Ag(001) on Sr-ended SrMoO3(001) (cubic perovskite structure) by r2SCAN+rVV10 => spacing 2.94 Å
MoNiPt6 (space group P4/mmm) by r2SCAN+SOC => orbital moments (spins along b, Mo) 0.019 μB, orbital moments (spins along c, Mo) 0.020 μB
CaFe$_{2}$Al$_{9}$ (space group P6/mmm, no. 191) by r²SCAN => Neel temperature 198 K, Curie Weiss temperature 96 K, fastest magnon speed 87 km/s
Ge$_{3}$As$_{2}$Te$_{6}$ (space group R3m, no. 160), electrons by HSE06+SOC => Seebeck coefficient at 600 K (doping 1e+20 per cm³) 6 μV/K, Seebeck coefficient at 600 K (doping 1e+21 per cm³) -51 μV/K
monoclinic LaTaO$_{4}$, Ta-site W by r2SCAN with HSE06 band edges => emission width at 300 K (hole capture at charge 0) 0.69 eV
Y$_{2}$ScMg (space group Cmmm, no. 65) by r²SCAN => field gradient Vzz (Y) -1.58 ×10²¹ V/m², field gradient's asymmetry (Y) 0.74, field gradient Vzz (Sc) -2.49 ×10²¹ V/m², field gradient's asymmetry (Sc) 0.60, quadrupole coupling size (Sc) 13.2 MHz, highest NQR line (Sc) 2.73 MHz
langasite-type Ca$_{3}$Al$_{3}$NbSi$_{2}$O$_{14}$, Nb-site W, in the growth limit that most favours this defect by r2SCAN with HSE06 band edges => formation energy with Fermi level in mid gap -0.50 eV
MgMnTe$_{2}$ (space group P$\bar{4}$m2, no. 115) by r2SCAN+rVV10 => rms displacement along one axis at 0 K (Mg) 0.064 Å, rms displacement along one axis at 0 K (Mn) 0.054 Å, rms displacement along one axis at 0 K (Te) 0.045 Å
Nb$_{12}$IrIn$_{3}$ (space group Pmmm, no. 47), 193Ir Mössbauer spectrum by r²SCAN => quadrupole splitting (Ir) 0.41 mm/s, field gradient Vzz (Ir) 2.68 ×10²¹ V/m², field gradient's asymmetry (Ir) 0.08
Sr$_{2}$As (space group Fm$\bar{3}$m, no. 225) by r2SCAN+rVV10 => plasma frequency 1.04 eV, rms Fermi velocity 2.19 ×10⁵ m/s, resistivity times mean free path 119 ×10⁻¹⁶ Ω m²
ZrTiCuAu (space group P4mm, no. 99), 197Au Mössbauer spectrum by r²SCAN => quadrupole splitting (Au) -1.75 mm/s, field gradient Vzz (Au) -16.5 ×10²¹ V/m², field gradient's asymmetry (Au) 0.00
NaCrGe$_{2}$O$_{6}$ (space group C2/c, no. 15) by r2SCAN+SOC => magnetic anisotropy constant 0.035 MJ/m³, magnetic anisotropy energy 0.025 meV per magnetic atom